CaLa$_2$Ir (R$\bar{3}$m) was studied in optB88-vdW, where its density of states within about 0.2 eV of the Fermi level equals 1.036 states/eV per atom and its mean Fermi velocity equals 2.879 10⁵ m/s.
Within PET-MAD-S 1.6 (machine-learned potential), Lu2Te3 (P21/m) is found to have a formation energy of -1.5 eV/atom.